Simulation summary

| Compound | Case | Method | Remark | Intrinsic coercive field from max. dE/dP along the path, forward switching [MV/cm] | Intrinsic coercive field from the maximum slope of the switching path, backward [MV/cm] |
|---|---|---|---|---|---|
| Pca2₁ Hf0.5Zr0.5O2 with 12.5% Sc on cation sites, compensated by vacancies on 3.12% of O sites | (001)-oriented film at +2% epitaxial strain, biaxial, one Hf14Zr14Sc4O62 special quasirandom structure, uniform switching in which polar layers become spacers and vice versa | r2SCAN+rVV10 | this method missed its lab check; real films switch at far lower fields | 18.8 | 12.7 |
| wurtzite ZnO with Ca on 8.33% of the cation sites | (0001) film at -2% biaxial strain, one quasi-random Zn44Ca4O48 cell, uniform polarization reversal through the layered hexagonal structure | r2SCAN+rVV10 | this method missed its lab check; real films switch at far lower fields | 37.4 | 37.4 |
| polar orthorhombic Hf0.5Zr0.5O2 (space group Pca2₁) | uniform cation-plane-crossing switching path through Pbcm (oxygen crosses), (011) film, ε_biax = +2%, one quasirandom Hf16Zr16O64 cell | r2SCAN | the same calculation in r2SCAN+rVV10 missed its lab check; real films switch at far lower fields | 15.4 | 15.6 |
| ZrO2 in the polar orthorhombic (Pca2₁) phase with anion-site N (3.12%) and compensating vacancies on 1.56% of the O sites | biaxially strained (0%) (111) film, Zr32O61N2 cell, single-domain polarization reversal passing through the tetragonal phase | r2SCAN | the same calculation in r2SCAN+rVV10 missed its lab check; real films switch at far lower fields | 9.1 | 6.6 |
| polar orthorhombic (Pca21) ZrO2 | (011) film at +2% biaxial strain, uniform polarization reversal through the tetragonal structure | PBEsol | the same calculation in r2SCAN+rVV10 missed its lab check; real films switch at far lower fields | 10.4 | 10.4 |
| wurtzite ZnO with 2.08% of the anions replaced by Se | homogeneous ferroelectric switching via the layered hexagonal (h-BN-like) state, Zn48O47Se supercell, zero external stress | r2SCAN | the same calculation in r2SCAN+rVV10 missed its lab check; real films switch at far lower fields | 19.8 | 19.9 |
| polar orthorhombic (Pca21) HfO2 with Pr on 6.25% of the cation sites and compensating vacancies on 1.56% of the O sites | stress-free, one quasi-random Hf30Pr2O63 cell, uniform polarization reversal with the polar and spacer layers swapping roles | PBEsol | the same calculation in r2SCAN+rVV10 missed its lab check; another path to the same state is lower; real films switch at far lower fields | 14.9 | 11.6 |
| Pca2₁ HfO2 with 6.25% Gd on cation sites, compensated by vacancies on 1.56% of O sites | (111) film, +2% biaxial strain, Hf30Gd2O63 SQS cell, homogeneous polarization switching via the tetragonal phase | PBEsol | the same calculation in r2SCAN+rVV10 missed its lab check; the tetragonal structure is no minimum here, so the path may pass by others; real films switch at far lower fields | 10.1 | 9.8 |